Task: estimate the PBEsol result for Zn4S2SeTe in P3m1 (+3% uniaxial strain along [0001]).
Answer: energy relative to the unstrained cell 6.268 meV/atom and uniaxial stress, positive in tension 3.245 GPa